First-principles data

Compound, Case, Method, Remark, Solution energy (taking up fluorite CeO2 and giving off monoclinic ZrO2) [eV per Ce], Change on doping in the vacuum-level step (face near the dopants minus far face) [eV]
isolated slab with 6 metal-atom layers built from bulk P21/c ZrO₂ in the (001) orientation, dopants in the second cation layer: 1 Ce for Zr in a bare 2×1 cell of 54 Å², LDA on r2SCAN+rVV10 geometries, not checked against measurements, 0.141, 0.07